Calculations on the BaCu2Ga5(010) surface (Immm) (14.2 Å thin film) with HSE yield an average DOS within approximately ±0.2 eV of the Fermi level of 0.244 states/eV per atom.

With GAM, we obtain for La8AsP2NS3 (C2/m) an atomic volume of 28.6 Å^3/atom.

With HSE, we obtain for the Au3Cu(100) surface (Pmmn) (11.6 Å thin film) (remark: doubtful) a workfunction of 5.02 eV.

Calculations on the neutral Sn vacancy in a sheet of MnSnS4 (supercell of 36 atoms) with GGA-PBEsol yield a workfunction of 6.01 eV.